Calculated properties

Q: What does r2SCAN with a full core hole give for the O atom (of those within 4 Å) whose 1s level changes most at an O vacancy (charge +2) in a-In-Ga-O (cation ratio In:Ga = 1:1) (remark: such values missed their lab check; a learned potential made the glass; some sites aren't minima in HSE06; some sites include a lasting rearrangement of the glass)?
A: The first-moment (centroid) shift ΔE of the O K-edge absorption versus the same atom in the defect-free host, mean for 38 sites is -0.06 eV, the shift in the centre of gravity of the O K-edge absorption with respect to the same atom in the absence of the defect, minimum across 38 sites is -0.56 eV, the first-moment (centroid) shift ΔE of the O K-edge absorption versus the same atom in the defect-free host, highest of 38 sites is 0.61 eV, the site-to-site variation in the centroid shift of the oxygen K-edge absorption spectrum (1σ, 38 sites) is 0.26 eV, the mean O K-edge XAS centroid shift for the 10 sites bonded to 2 In and 1 Ga, relative to the same atom in the defect-free structure is -0.06 eV and the mean O K-edge XAS centroid shift for the 3 sites bonded to 2 In and 2 Ga, relative to the same atom in the defect-free structure is -0.21 eV.